Within r²SCAN on HSE06 geometries, a vacant Si site next to F on the C site in 4H-carborundum (P6_3mc) (4H polytype, charge +2, spin 3/2, on the hexagonal site of Si and the quasi-cubic site of C, about Cs symmetry, nucleus: F with 2 Si at 1.89 to 1.90 Å, part of the defect, 3.29 Å from the atom with the most spin) (remark: a state with opposed spins is lower; not HSE06's ground state) is found to have an atomic spin population (Voronoi partitioning) of 0.022 electrons.
Within PBEsol on HSE06 geometries, interstitial N in bixbyite In2O3 (Ia-3) (charge +1, spin 1, about C1 symmetry, nucleus: In with 6 O at 2.09 to 2.36 Å and 1 N at 2.33 Å, 2.33 Å from the atom with the most spin) is found to have a quadrupolar coupling constant CQ of ¹¹⁵In of 135 MHz and an atomic spin population (Voronoi partitioning) of 0.014 electrons.
self-trapped holes (a peroxide at charge +2) in amorphous In-Ga-Zn oxide (In:Ga:Zn = 1:1:4) (on atoms within a few Å of an O site at the top of the valence band, originally bonded to Zn at 1.93 Å, Zn at 1.98 Å, Zn at 2.00 Å, Zn at 2.04 Å) was studied in HSE06 (relaxed in HSE06) (remark: a learned potential made the glass; not checked against measurements, and a related check on crystals missed; one site in one model; a lower form of another sort isn't counted), where its defect correlation energy U_eff equals -0.66 eV.
Within r²SCAN on r²SCAN+rVV10 geometries, a Cl atom (in C3H7Cl2Si; bonded to Si; one of 2 alike) of reacted Si(nPr)Cl3 (split into C3H7Cl2Si (on O) and Cl (on Hf)) on amorphous HfO2 with a surface OH density of 6.7 nm⁻² (adsorbate coverage of 0.84 per nm²) (remark: one small patch, and a learned potential made the glass; other products may be lower) is found to have a ground-state Bader charge of Cl of -0.77 e, a Bader charge of Cl with the core hole (hole charge included) of 0.01 e and a change in adsorbate Bader electron population from the ground state to the core-hole state (overestimates electron transfer) of 0.11.